Computed values

K2IrCl2Br4 in C2/m
functional: DFT (PBEsol)
cell volume per atom: 27.8 Å3/atom

Au2AgZn4 in R-3m
functional: SevenNet-l3i5 (machine-learned potential)
cell volume per atom: 17.5 Å3/atom

V3C2 in P4/mbm
functional: DFT-LDA
cell volume per atom: 8.9 Å3/atom

TaNbVO6 in Cm
functional: DFT (PBEsol)
cell volume per atom: 12.1 Å3/atom

Rb2AgRhCl6 in P-3m1
functional: hybrid DFT (HSE06)
cell volume per atom: 29.7 Å3/atom

YSn in P21/m
functional: DFT (PBEsol)
cell volume per atom: 26.6 Å3/atom

In3AlGa2Sb6 in P31m
functional: DFT (r2SCAN)
cell volume per atom: 32.1 Å3/atom

MoIr6Ga in P4/mmm
functional: OFR2
cell volume per atom: 14.2 Å3/atom

CsHgBrI2 in P21/m
functional: DFT (PBEsol)
cell volume per atom: 44.5 Å3/atom

SrAu2AgZn2 in P-3m1
functional: DFT (r2SCAN)
cell volume per atom: 20.7 Å3/atom

SrMg2F6 in P-31m
functional: SevenNet-0 (machine-learned potential)
cell volume per atom: 14.2 Å3/atom

CoNi2Ga in P4/mmm
functional: DFT (PBEsol)
cell volume per atom: 11.0 Å3/atom

ordered CuS0.5Te0.5 in I-42d
functional: DFT (PBEsol)
cell volume per atom: 20.2 Å3/atom

FeRu3CoNi2 in Amm2
functional: DFT (PBEsol)
remark: doubtful
cell volume per atom: 11.7 Å3/atom

BaNi3Ga2 in P-1
functional: DFT (PBEsol)
cell volume per atom: 17.8 Å3/atom

V3CrPt4 in I4/mmm
functional: PET-OMat-S (machine-learned potential)
cell volume per atom: 14.2 Å3/atom